Crystal	Space group	Method	Remark	Relative energy E_rel (reference: I-42m ordering) [meV/atom]
Hf3ZrO8	Amm2, #38	PBEsol0	doubtful: it includes the strain energy of another functional's geometry	-0.082
Cu2HgSiTe4	Ama2, #40	GGA-PBEsol	-	27.54